First-principles data

## bare α-quartz SiO2(0001), closed by siloxane bridges, etch step (*O)4Si + HF(g) + NH3(g) → (*O)3SiF + *OH + NH3(g) (HF breaking the Si-O back bond, with NH3 as the proton's relay), cell area 1.44 nm²
HSE06-D3(BJ)//r²SCAN+rVV10 results
remark: one edge is a state of the slab's back
theoretical pre-reaction bandgap of the thin slab with surface states: 7.71 eV
E_HOMO (slab, before reaction, vs. vacuum): -9.71 eV
lowest unoccupied level of the slab relative to the vacuum level before reaction: -2.00 eV